Computed values

Task: estimate the HSE06 hybrid DFT result for OsGaAl (space group I4mm, #107).
Answer: calculated smallest direct gap 2.017 eV

Q: What does HSE06 hybrid DFT give for YSc2InN4 (space group Pmmm)?
A: The calculated smallest direct gap is 1.795 eV.